First-principles data

Crystal, System, Functional, Remark, Overall reaction energy per atom removed [eV]
6-coordinate surface site on α-AlF₃(01-12), "reaction Al* + 3 F* + 2 HI(g) → Al vacancy + AlFI2(g) + 2 HF(g) at a top Al atom (originally bonded to 6 F), 1.92 nm^2 surface supercell", HSE06-D3(BJ)//r2SCAN+rVV10, r2SCAN+rVV10 missed its lab check on which materials etch, 5.71
fluorinated m-ZrO₂(-111) with 18.0 F/nm², "reaction Zr* + 4 F* + CH3OH(g) → Zr vacancy + ZrF3(OCH3)(g) + HF(g) at a top Zr atom (originally bonded to 6 F; already out on the surface, 6.4 Å from its lattice site), for a reconstructed variant of the surface, lateral cell area 1.33 nm²", ωB97M-V//r2SCAN+rVV10, "r2SCAN+rVV10 missed its lab check on which materials etch; the surface has many rebuilt forms, and lower ones may exist; the surface is metastable, as it has a lower form", 2.89
β-ZrF4(-111), "reaction Zr* + 4 F* + 3 Zn(C2H5)2(g) → Zr vacancy + ZrF(C2H5)3(g) + 3 ZnF(C2H5)(g) at a top Zr atom (originally bonded to 6 F), 1.80 nm² cell", HSE06-D3(BJ)//r2SCAN+rVV10, r2SCAN+rVV10 missed its lab check on which materials etch, 6.04
5-coordinated surface site of ScF₃ (100), "reaction Sc* + 3 F* + 2 SiI4(g) → Sc vacancy + ScFI2(g) + 2 SiFI3(g) at a top Sc atom (originally bonded to 5 F), 1.62 nm^2 surface supercell", RPBE//r2SCAN+rVV10, r2SCAN+rVV10 missed its lab check on which materials etch; includes a rearrangement of the surface; the vacancy's form may be peculiar to r2SCAN+rVV10, 4.14